Compound & Space group & Functional & m$_{h}$ (∥ ab) [m₀] & c-axis hole mass m$_{h}$,c [m₀] \\
\hline
YbFeF6 & R-3 & r²SCAN+U & 17 & 16 \\
strontium nickel oxide (SrNi$_{4}$O$_{8}$) & R$\bar{3}$m & r²SCAN+U & 2.5 & 32 \\